Calculated properties

When the gas-phase DEA reaction HCOOH + e⁻ → HOCO⁻ + H (parent molecule: formic acid) is calculated with r²SCAN-D4//ωB97X-D3(BJ) (remark: not checked against measurements), the reaction threshold energy from thermochemistry at 0 K is 2.79 eV.

When the gas-phase dissociative electron attachment e⁻ + InMe2(GeH3) → InMe2 + GeH3⁻ is calculated with B2GP-PLYP-D3(BJ)//ωB97X-D3(BJ) (remark: not checked against measurements), the reaction threshold energy from thermochemistry at 0 K is 1.15 eV.

We ran PBE0-D3(BJ)//ωB97X-D3(BJ) on the gas-phase dissociative ionization e⁻ + 1,4-C6H4F2 → C6H3F2 (SMILES Fc1[c]cc(F)cc1) + H⁺ + 2 e⁻ (parent molecule: 1,4-difluorobenzene) and found that its reaction threshold energy from thermochemistry at 0 K is 18.41 eV.

We ran CCSD(T)//ωB97X-D3(BJ) on the gas-phase dissociative electron attachment e⁻ + WSF3 → WSF2 + F⁻ (remark: not checked against measurements; some of this molecule's thresholds have a large triples correction) and found that its reaction threshold energy from thermochemistry at 0 K is 1.42 eV.

We ran CCSD(T)//ωB97X-D3(BJ) on the gas-phase DEA reaction CoBr(CO) + e⁻ → Co(CO)⁻ + Br (remark: not checked against measurements) and found that its reaction threshold energy from thermochemistry at 0 K is 3.11 eV.

When the gas-phase DEA reaction Re(O)H + e⁻ → ReH⁻ + O is calculated with r²SCAN-D4//ωB97X-D3(BJ) (remark: not checked against measurements; includes a large, rough spin-orbit shift; a ground state's spin is unsure), the reaction threshold energy from thermochemistry at 0 K is 6.00 eV.

We ran PBE0-D3(BJ)//ωB97X-D3(BJ) on the gas-phase dissociative electron attachment e⁻ + SiMe2Cl → SiMeCl + CH3⁻ (remark: not checked against measurements) and found that its reaction threshold energy from thermochemistry at 0 K is 2.61 eV.

When the gas-phase dissociative electron attachment e⁻ + InMe(NCO) → InMe⁻ + NCO is calculated with CCSD(T)//ωB97X-D3(BJ) (remark: not checked against measurements), the reaction threshold energy from thermochemistry at 0 K is 2.42 eV.

We ran CCSD(T)//ωB97X-D3(BJ) on the gas-phase dissociative electron attachment e⁻ + TaO(NH2) → TaO + NH2⁻ (remark: not checked against measurements) and found that its reaction threshold energy from thermochemistry at 0 K is 3.32 eV.

When the gas-phase dissociative electron attachment e⁻ + IrCp(CO)(NH3) → Ir(CO)(NH3) + Cp⁻ is calculated with PBE0-D3(BJ)//ωB97X-D3(BJ) (remark: not checked against measurements), the reaction threshold energy from thermochemistry at 0 K is 1.21 eV.

We ran PBE0-D3(BJ)//ωB97X-D3(BJ) on e + MoOClBr → Br + MoOCl+ + 2e (dissociative ionization, gas phase) (remark: not checked against measurements) and found that its reaction threshold energy from thermochemistry at 0 K is 12.12 eV.

When the gas-phase dissociative ionization e⁻ + SnMeI → SnMe⁺ + I + 2 e⁻ is calculated with ωB97M-V//ωB97X-D3(BJ) (remark: not checked against measurements), the reaction threshold energy from thermochemistry at 0 K is 9.43 eV.

When the gas-phase dissociative ionization e⁻ + TiCl3(OPh) → TiCl2(OPh)⁺ + Cl + 2 e⁻ is calculated with r²SCAN-D4//ωB97X-D3(BJ) (remark: not checked against measurements; a ground state's spin is unsure), the reaction threshold energy from thermochemistry at 0 K is 11.95 eV.

When the gas-phase ion-pair formation e⁻ + SiF3(NMe2) → SiF3⁻ + NMe2⁺ + e⁻ is calculated with r²SCAN-D4//ωB97X-D3(BJ) (remark: not checked against measurements; a ground state's spin is unsure; the ion is taken intact, though it has a lower isomer), the reaction threshold energy from thermochemistry at 0 K is 10.62 eV.

We ran B2GP-PLYP-D3(BJ)//ωB97X-D3(BJ) on the gas-phase dissociative electron attachment e⁻ + BMe2(OCH2CF3) → BMe2 + OCH2CF3⁻ (remark: not checked against measurements) and found that its reaction threshold energy from thermochemistry at 0 K is 3.40 eV.

When the gas-phase ion-pair formation e⁻ + GeF3Cl → GeF3⁺ + Cl⁻ + e⁻ is calculated with r²SCAN-D4//ωB97X-D3(BJ) (remark: not checked against measurements), the reaction threshold energy from thermochemistry at 0 K is 10.55 eV.

We ran PBE0-D3(BJ)//ωB97X-D3(BJ) on the gas-phase dissociative electron attachment e⁻ + PH2(tBu) → PH(tBu)⁻ + H (remark: not checked against measurements) and found that its reaction threshold energy from thermochemistry at 0 K is 2.35 eV.

We ran PBE0-D3(BJ)//ωB97X-D3(BJ) on the Cl⁻ + NiCl(PH₃)⁺ ion-pair channel of gas-phase NiCl₂(PH₃) under electron impact (remark: not checked against measurements) and found that its reaction threshold energy from thermochemistry at 0 K is 7.64 eV.

We ran r²SCAN-D4//ωB97X-D3(BJ) on the gas-phase dissociative electron attachment e⁻ + HfCl3(SMe) → HfCl2(SMe)⁻ + Cl (remark: not checked against measurements; a ground state's spin is unsure) and found that its reaction threshold energy from thermochemistry at 0 K is 4.44 eV.

We ran B2GP-PLYP-D3(BJ)//ωB97X-D3(BJ) on the gas-phase dissociative ionization e⁻ + ZnEt(NHtBu) → ZnEt + NHtBu⁺ (rearranged) + 2 e⁻ (remark: not checked against measurements) and found that its reaction threshold energy from thermochemistry at 0 K is 8.25 eV.

We ran PBE0-D3(BJ)//ωB97X-D3(BJ) on dissociative ionization of gaseous MnH(CO)₃ to MnH(CO)₂⁺ + CO + 2e⁻ by electron impact (remark: not checked against measurements; a ground state's spin is unsure) and found that its reaction threshold energy from thermochemistry at 0 K is 7.97 eV.

When the gas-phase dissociative ionization e⁻ + Ge(O)H → GeH⁺ + O + 2 e⁻ is calculated with r²SCAN-D4//ωB97X-D3(BJ) (remark: not checked against measurements), the reaction threshold energy from thermochemistry at 0 K is 12.79 eV.

We ran r²SCAN-D4//ωB97X-D3(BJ) on the gas-phase ion-pair formation e⁻ + LaCl2(NEtMe) → LaCl2⁻ + NEtMe⁺ (rearranged) + e⁻ (remark: not checked against measurements) and found that its reaction threshold energy from thermochemistry at 0 K is 7.71 eV.

We ran B2GP-PLYP-D3(BJ)//ωB97X-D3(BJ) on the gas-phase dissociative ionization e⁻ + GaMe2Cl → GaMeCl + CH3⁺ + 2 e⁻ (remark: not checked against measurements) and found that its reaction threshold energy from thermochemistry at 0 K is 12.93 eV.

We ran PBE0-D3(BJ)//ωB97X-D3(BJ) on the gas-phase dissociative ionization e⁻ + SnMe(OH) → SnMe⁺ + OH + 2 e⁻ (remark: not checked against measurements) and found that its reaction threshold energy from thermochemistry at 0 K is 10.59 eV.

When the gas-phase ion-pair formation e⁻ + Rh(EtCp)(cod) → Rh(EtCp)⁻ + cod⁺ + e⁻ (cod: 1,5-cyclooctadiene) is calculated with B2GP-PLYP-D3(BJ)//ωB97X-D3(BJ) (remark: not checked against measurements; the double hybrid and the other functionals disagree), the reaction threshold energy from thermochemistry at 0 K is 12.19 eV.

When gas-phase dissociative attachment (e + SeCl(SH) → SH⁻ + SeCl) is calculated with PBE0-D3(BJ)//ωB97X-D3(BJ) (remark: not checked against measurements), the reaction threshold energy from thermochemistry at 0 K is 0.25 eV.

We ran CCSD(T)//ωB97X-D3(BJ) on H⁻ production by DEA to gas-phase InHI with InI as the neutral fragment (remark: not checked against measurements) and found that its reaction threshold energy from thermochemistry at 0 K is 0.10 eV.

When the Br⁻ + IrOBr₃⁺ ion-pair channel of gas-phase IrOBr₄ under electron impact is calculated with B2GP-PLYP-D3(BJ)//ωB97X-D3(BJ) (remark: not checked against measurements; spin-contaminated), the reaction threshold energy from thermochemistry at 0 K is 7.20 eV.

When the gas-phase DEA reaction SiHBr₂I + e⁻ → SiHBrI⁻ + Br is calculated with PBE0-D3(BJ)//ωB97X-D3(BJ) (remark: not checked against measurements), the reaction threshold energy from thermochemistry at 0 K is 1.18 eV.

When O⁻ production by DEA to gas-phase HfO(OH)₂ with Hf(OH)₂ as the neutral fragment is calculated with CCSD(T)//ωB97X-D3(BJ) (remark: not checked against measurements), the reaction threshold energy from thermochemistry at 0 K is 5.40 eV.

We ran B2GP-PLYP-D3(BJ)//ωB97X-D3(BJ) on the gas-phase dissociative electron attachment e⁻ + Si(allyl)F3 → Si(allyl)F2⁻ (rearranged) + F (remark: not checked against measurements) and found that its reaction threshold energy from thermochemistry at 0 K is 5.18 eV.